DFT results

* CuScSe2 in C2/m, #12: r²SCAN calculated density 5.33 g/cm³, formation energy with respect to competing phases -2 meV per atom, cohesive energy 4.54 eV per atom; vs lab value: CuScSe2 (trigonal, P-3): density = 5.39 g/cm³ (X-ray)
* Al4LaTb in F-43m, #216: r²SCAN V/N 21.3 Å³ per atom
* BaIr2Ga2 in I4/mmm: GGA-PBE V/N 20.9 Å³ per atom
* ClLuO in P4/nmm, #129: HSE calculated minimum direct band gap 6.52 eV
* Re53Sn in R32, #155: GGA-PBEsol calculated density 20.99 g/cm³, N(E_F) 0.79 per eV per atom
* Ag2MgF4 in I4/mmm, (001) surface: r2SCAN+rVV10 ionization potential (semilocal DFT) 6.66 eV, electron affinity (semilocal DFT) 4.80 eV
* CsLaSSe in P3m1, #156: r2SCAN+rVV10 magnetization M 0.00 μ_B/atom
* KO2Sc in R-3m, #166: r²SCAN formation energy -3.02 eV per atom
* InP doped to 10^17.05 cm⁻³ with magnesium, grown at 800 °C in 10^−4 bar of hydrogen with the anion chemical potential a fraction 0.7 of the way from the anion-poor to the anion-rich limit, and subsequently annealed at 600 °C: our DFT code (r2SCAN) log10 of the hole concentration in cm⁻³ 17.03, E_A − E_V 0.0331 eV, base-10 logarithm of the compensating charge per cubic centimeter 12.21, supersaturation Δμ -0.767 eV
* KSiHS in P21/m: HSE calculated E_gap 1.97 eV
* O4RaU in R-3m, #166, (01-12) facet: r2SCAN+rVV10 ionization energy 5.40 eV
* Cu2S2Sc in P-3m1, #164, (10-10) facet: r2SCAN+rVV10 surface energy per unit area 0.47 J m⁻²
* L12 GeNi3: GGA-PBE calculated density 9.02 g/cm³, formation energy with respect to competing phases -44 meV per atom, cohesive energy 4.78 eV per atom, N(E_F) 0.53 per eV per atom
* BiN2O8Tl in I2_12_12_1, #24, (010) facet: r2SCAN+rVV10 ionization potential (semilocal DFT) 8.57 eV, electron affinity (semilocal DFT) 6.65 eV
* Cr2O7Zn in C2/c, #15: r2SCAN+U V/N 14.3 Å³ per atom
* GaP doped to 10^16.75 cm⁻³ with zinc, grown at 850 °C in 10^−1 bar of hydrogen with the anion chemical potential a fraction 0.3 of the way from the anion-poor to the anion-rich limit, and subsequently annealed at 550 °C: VASP (PBEsol with hybrid band edges) (remark: an upper limit) base-10 logarithm of the compensating charge per cubic centimeter 12